DFT-PBE run on phenacite-type trigermanium tetranitride, (0001)-oriented surface, 4.7 Å film finished: γ_surf = 2.00 J/m^2
DFT-PBE run on Al4As2PSb (space group Pm), neutral P vacancy, 32-atom cell finished: mean outward relaxation of the nearest neighbours around the defect = -0.148 Å, maximum host-atom displacement Δr_max = 0.731 Å
DFT-PBEsol run on PtAg (space group P4/mmm) finished: computed bandgap energy = 0.00 eV
PET-OMAD-S (machine-learned potential) run on AlGa₃N₂P₂ (space group P3m1) (remark: doubtful: the cell and its end members may not have kept one structure) finished: mixing energy relative to Al₂NP and Ga₂NP in the P3m1 structure = 28.47 meV/atom
LAK run on Pb₄SnSe₅ (space group R3̄m), (0 1 0)-oriented surface, 8.6 Å film finished: electron affinity = 3.43 eV
DFT (LDA) run on GaAlAs₂ (space group Cm), (0 1 0)-oriented surface, 4.0 Å film finished: ionization potential (IP) = 5.68 eV
DFT-PBE run on defect chalcopyrite CdAl₂Te₄, tin replacing aluminum (site 2 of 2), 1 in 10 finished: substitution energy E_sub = 1.24 eV
r2SCAN+SOC run on YRu₂Si₂ (space group I4/mmm), calcium replacing yttrium, 1 in 5 finished: density of states within about 0.4 eV of the Fermi energy = 0.446 states/eV per atom
DFT-PBEsol run on BiSbTe3, neutral Te vacancy (next to 2 Bi and 1 Sb) in a sheet, 20-atom cell finished: distance between the outermost atomic planes = 7.381 Å, mean outward relaxation of the nearest neighbours around the defect = -0.076 Å, maximum host-atom displacement Δr_max = 0.201 Å
DFT-r2SCAN run on tantalum diarsenide (space group C2/m), (1 0 0)-oriented surface, 12.2 Å film finished: work function Φ = 4.93 eV
DFT-PBEsol run on HfZrSn₂S₈ (space group C2/m) finished: average volume per atom = 23.0 Å³/atom
GFN1-xTB (tight binding) run on Ge₃Si₈P (space group P1), middle pair finished: computed max. energy gap near E_F = 0.306 eV, computed HOMO-LUMO gap = 0.000 eV
rSCAN run on HfTiCo₃GeSi₃ (space group Pm) finished: density of states within about 0.4 eV of the Fermi energy = 0.618 states/eV per atom
DFT-PBEsol run on CdHgSe₂ (space group P4̄m2), bismuth replacing selenium, 6.25% Bi finished: lattice constant a = 4.347 Å, unit cell dimension c = 6.154 Å, mean dopant–neighbour distance over the 4 closest atoms = 2.802 Å, volume change per atom = 1.529 %
DFT-PBEsol run on BeTa₂ (space group I4/mcm), neutral beryllium on the tantalum site, 24-atom cell finished: mean outward relaxation of the nearest neighbours around the defect = 0.002 Å, maximum host-atom displacement Δr_max = 0.127 Å
PW91 run on SnSi₄C₃Ge₂ (space group P3m1), (112̄0)-oriented surface, 6.9 Å film (remark: doubtful: it includes the strain energy of another functional's geometry) finished: γ_surf = 0.55 J/m^2